Calculated properties

| formula | symmetry | case | theory | result |
|---|---|---|---|---|
| Co9Ta2W | R3m | -0.75% uniaxial strain along [0001] | MACE-MPA-0 (machine-learned potential) | E_strained − E_unstrained 0.746 meV atom⁻¹; uniaxial stress σ (positive in tension) -2.671 GPa |
| Ga8P3As3Sb2 | Pm | +3.6% shear strain between [001] and [010] | DFT (PBEsol) | E_strained − E_unstrained 3.132 meV atom⁻¹; τ_shear 1.204 GPa |